Calculated properties

- an O vacancy holding one H in amorphous In-Si-Zn oxide (In:Si:Zn = 3:1:2), mean over sites: HISS (remark: a learned potential made the glass; not checked against measurements; leaves out levels buried in the valence band, so may be too shallow; some of its traps are shallow in r2SCAN, and may ionise in a larger cell) filled Kohn-Sham defect level relative to the conduction band minimum, charge -1 -1.36 eV